Crystal, Case, Theory, Remark, Result
SiO2(0001) (α-quartz) with a surface hydroxyl density of 9.7 nm⁻² in the form of geminal silanols, "etch step (*O)2SiF2 + HF(g) → (*O)SiF3 + *OH (HF breaking the Si-O back bond), A = 1.44 nm² per surface cell", r2SCAN+rVV10, -, "zero-point energy correction to the activation barrier, relative to the adsorbed state -0.06 eV; ΔZPE of the transition state relative to the separated reactants 0.02 eV; ZPE contribution to the adsorption energy of the unreacted adsorbed state 0.08 eV; reaction ZPE change, ΔZPE_rxn (product minus separated reactants) 0.10 eV"
(111)-oriented silicon in which every top surface atom carries one H atom, "etch step (*Si)GeHCl2 + HF(g) + H2O(g) → *SiH + GeHCl2F(g) + H2O(g) (HF breaking the last Ge-Si back bond, with H2O as the proton's relay), 1.15 nm² slab model", r2SCAN+rVV10, -, ΔZPE‡ (relative to the adsorbed state) -0.07 eV; ΔZPE (separated reactants → TS) 0.09 eV; zero-point contribution to the pre-reaction co-adsorption energy of the two molecules 0.16 eV; ZPE(separated products) − ZPE(separated reactants) 0.01 eV
"GaN(10-10), with one NH2 on each top Ga and one H on each top N", "reaction N-H* + Hf(NMe2)4 → N-Hf(NMe2)3* + HNMe2 (first ligand exchange), 0.99 nm² cell", r2SCAN+rVV10, -, ΔZPE‡ (transition state minus adsorbed state) -0.08 eV; ZPE(TS) − ZPE(separated reactants) -0.09 eV; change in the pre-reaction adsorption energy on including ZPE -0.01 eV; change in zero-point energy from the separated reactants to the separated products 0.05 eV
"Si3N4 (amorphous, surface NH2: 4.3 nm⁻², surface NH: 4.3 nm⁻²)", "etch step (*N)3SiF + HF(g) + NH3(g) → (*N)2SiF2 + *NH + NH3(g) (HF breaking the Si-N back bond, with NH3 as the proton's relay), attack on the 1.74 Å bond of the Si with pre-reaction bonds to F (1.61 Å) and N (1.74, 1.74, 1.75 Å), in a cell of 1.16 nm²", r2SCAN+rVV10, "one patch of a glass that a learned potential made; one site of one small amorphous model; the surface is metastable, as it has a lower form", ΔZPE‡ (relative to the adsorbed state) 0.01 eV; ΔZPE (separated reactants → TS) 0.16 eV; zero-point contribution to the pre-reaction co-adsorption energy of the two molecules 0.15 eV
clean CoSi2(111) surface terminated by a Si-Co-Si trilayer, "etch step HCl(g) → Cl (on 1 Si) + H (on 1 Co and 1 Si) (HCl breaking its H-Cl bond), A = 1.10 nm² per surface cell", r2SCAN+rVV10, -, "zero-point energy correction to the activation barrier, relative to the adsorbed state -0.08 eV; ΔZPE of the transition state relative to the separated reactants -0.06 eV; ZPE contribution to the adsorption energy of the unreacted adsorbed state 0.02 eV; reaction ZPE change, ΔZPE_rxn (product minus separated reactants) 0.04 eV"
"H-covered 4H-SiC(000-1) with bilayer steps, apart from the reacting sites", "reaction SiCl2(g) → SiCl2* (addition to dangling bonds; the Si atom bridges the two sites) at an atom of a step's edge and the lower terrace's nearest (bare Si and bare C), lateral cell area of 2.62 nm²", r2SCAN+rVV10, -, ΔZPE‡ (transition state minus adsorbed state) -0.01 eV; ZPE(TS) − ZPE(separated reactants) 0.04 eV; difference in zero-point energy between the product and the separated reactants (product minus reactants) 0.07 eV
W(110) with 3.5 Cl per nm² on its terrace, "etch step *WOCl3 + *Cl → WOCl4(g) (the W is an adatom, and takes Cl from the terrace), 1.13 nm² cell", r2SCAN+rVV10, the saddle covers only part of the step; the saddle may be that of another motion, "ZPE correction to E_a, referenced to the start of the path 0.00 eV"
otherwise Cl-terminated Si(001)-(2×1), "reaction C2H2(g) → C2H2* (addition to dangling bonds; one C atom bonds to each site) at the two atoms of one dimer (bare Ge and bare Ge), lateral cell area of 2.36 nm²", r2SCAN+rVV10, -, ΔZPE‡ (transition state minus adsorbed state) -0.02 eV; ZPE(TS) − ZPE(separated reactants) 0.02 eV; change in the pre-reaction adsorption energy on including ZPE 0.04 eV; difference in zero-point energy between the product and the separated reactants (product minus reactants) 0.13 eV
Al(111) with 0.9 I per nm² on its terrace, "etch step *AlI2 + *I → AlI3(g) (the Al is an adatom, and takes I from the terrace), 1.10 nm² cell", r2SCAN+rVV10, -, ZPE correction to E_a 0.00 eV; zero-point correction to the reaction energy to the separated products 0.00 eV
clean Ru(0001), "reaction BH3 → BH2* + H* (dissociative adsorption), lateral cell area of 1.01 nm²", r2SCAN+rVV10, -, ΔZPE‡ (transition state minus adsorbed state) -0.09 eV; ZPE(TS) − ZPE(separated reactants) -0.05 eV; change in the pre-reaction adsorption energy on including ZPE 0.04 eV; difference in zero-point energy between the product and the separated reactants (product minus reactants) -0.03 eV
"anatase TiO2(001) with 4.7 terminal OH groups per nm², hydroxylated", "etch step HF(g) → F (on 1 Ti) + H (on 1 O) (HF splitting its H-F bond, starting over Ti and O), A = 1.28 nm² per surface cell", r2SCAN+rVV10, -, "zero-point energy correction to the activation barrier, relative to the adsorbed state -0.08 eV; ΔZPE of the transition state relative to the separated reactants -0.02 eV; ZPE contribution to the adsorption energy of the unreacted adsorbed state 0.06 eV; reaction ZPE change, ΔZPE_rxn (product minus separated reactants) 0.08 eV"
"fluorinated monoclinic ZrO2(-111), with 18.0 F per nm²", "etch step *ZrF5 + HCl(g) → *ZrF5-Cl + H (on 1 O) (HCl splitting its H-Cl bond), 1.33 nm² slab model", r2SCAN+rVV10, "the surface is metastable, as it has a lower form", ΔZPE‡ (relative to the adsorbed state) 0.05 eV; ΔZPE (separated reactants → TS) 0.10 eV; ZPE(adsorbed reactant state) − ZPE(separated reactants) 0.05 eV
clean Cu(111), "etch step NF3(g) → F (on 3 Cu) + NF2 (on 1 Cu) (NF3 breaking its N-F bond), A = 0.88 nm² per surface cell", r2SCAN+rVV10, a structure isn't fully relaxed, "zero-point energy correction to the activation barrier, relative to the adsorbed state -0.05 eV; ΔZPE of the transition state relative to the separated reactants -0.04 eV"
"hydroxylated α-Al2O3(0001), with 15.3 bridging OH per nm²", "reaction O-SiMe3* + AlMe3 → O-AlMe2* + SiMe4 (inhibitor's displacement; following O-H* + SiMe3(NMe2) → O-SiMe3* + HNMe2; the grafted Si is bonded to one O of the surface), 1.37 nm² cell", r2SCAN+rVV10, other bonds change too, ΔZPE‡ (transition state minus adsorbed state) -0.03 eV; ZPE(TS) − ZPE(separated reactants) 0.00 eV; change in zero-point energy from the separated reactants to the separated products 0.05 eV